Calculated properties

formula  space group  system  functional  remark  result
hexagonal TaN (tantalum nitride)  P$\bar{6}$2m  substitutional copper on the tantalum site (Cu$_{\mathrm{Ta}}$), lowest-energy inequivalent site, rich limits bounded by the elemental phases or spontaneous vacancy formation, competing compounds not considered  RPBE on r2SCAN geometries  not checked against measurements; may not be converged with the cell's size  dissolution energy of Cu from bulk Cu (Ta-rich) 3.20 eV; dissolution energy of Cu from bulk Cu (N-rich) 1.23 eV
cubic TiC (titanium carbide)  Fm$\bar{3}$m  substitutional osmium on the carbon site (Os$_{\mathrm{C}}$)  r2SCAN  not checked against measurements  heat of solution of osmium (references: bulk Os, diamond-phase carbon) 7.12 eV
NiSi  Pnma  Be on Si's site, rich limits set by the pure elements or spontaneous vacancies, ignoring other compounds  RPBE on r2SCAN geometries  not checked against measurements  dissolution energy of Be from bulk Be (Ni-rich) -0.57 eV; dissolution energy of Be from bulk Be (Si-rich) 0.35 eV
cubic CoSi$_2$ (cobalt disilicide)  Fm$\bar{3}$m  substitutional beryllium on the cobalt site (Be$_{\mathrm{Co}}$), chemical-potential range limited by precipitation of the pure elements or by vacancies forming spontaneously, without other compounds as competing phases  optB86b-vdW on r2SCAN geometries  not checked against measurements  dissolution energy of Be from bulk Be (Co-rich) 1.41 eV; dissolution energy of Be from bulk Be (Si-rich) 0.07 eV